Simulation summary

DFT-r2SCAN run on amorphous In-Zn oxide (In:Zn = 1:3), 54 Zn atoms, defect-free, quenched sample 6 (remark: not checked against measurements; a learned potential made the glass) finished: σ of the initial-state Zn 1s CLS over atoms = 0.30 eV, lowest initial-state Zn 1s core-level shift (CLS) with respect to the mean binding energy = -0.53 eV, maximum initial-state Zn 1s binding-energy shift relative to the mean over these atoms = 0.94 eV